Ca7MgSi8Te8O48 (P312, No. 149) by r2SCANh => formation energy per atom -2.3 eV per atom
Pb15MgO16 (Cm, No. 8) by HSE06+D3 => formation energy per atom -1.1 eV per atom
SiCH4Br (Pbca, No. 61) by HSE => formation energy per atom -0.3 eV per atom
NaCa3Pd8 (R3m) by r²SCAN => formation energy per atom -0.6 eV per atom
rock-salt protactinium nitride by r²SCAN => formation energy per atom -1.8 eV per atom
HfTi2Ge (Cmcm) by r2SCAN+rVV10 => formation energy per atom -0.6 eV per atom
MgNiAl4 (Cmcm) by r²SCAN => formation energy per atom -0.3 eV per atom
κ-Hf9Mo4B by r²SCAN => formation energy per atom -0.2 eV per atom
Ba16ZnSc7Mo8O48 (I4mm, No. 107) by r2SCAN+U => formation energy per atom -3.0 eV per atom
B2 ZrOs by r²SCAN => formation energy per atom -0.6 eV per atom
Fe2AlO4 spinel (Fd-3m) by r²SCAN => formation energy per atom -2.1 eV per atom
Sm16WZn7Sb32 (I-42m) by r2SCAN+rVV10 => formation energy per atom -0.8 eV per atom
HgAl2S4 (Fd-3m) by r²SCAN => formation energy per atom -1.0 eV per atom
Hf3TaN2 (P63/mmc, No. 194) by r²SCAN => formation energy per atom -1.3 eV per atom
LiNb8Rh23 (P4/mmm, No. 123) by r²SCAN => formation energy per atom -0.5 eV per atom
Ge3TeSe2 (P3m1) by HSE06+D3 => formation energy per atom -0.2 eV per atom
Ra3Nb4O13 (C2/c, No. 15) by r²SCAN => formation energy per atom -3.0 eV per atom
La36Mo5TeO72 (P-1, No. 2) by r²SCAN => formation energy per atom -3.4 eV per atom
RbEuAsSe3 (P21/c, No. 14) by r2SCAN+rVV10 => formation energy per atom -1.3 eV per atom
CuScS2 (P3m1) by HSE => formation energy per atom -1.5 eV per atom
Pt4Ag5 (I4/mmm) by r²SCAN => formation energy per atom 0.0 eV per atom
HfBe2 (P6/mmm) by r²SCAN => formation energy per atom -0.2 eV per atom
Bi4CdTe7 (P-3m1) by optB86b-vdW => formation energy per atom -0.2 eV per atom
Zn3Se2S (Cc) by r2SCAN+rVV10 => formation energy per atom -0.9 eV per atom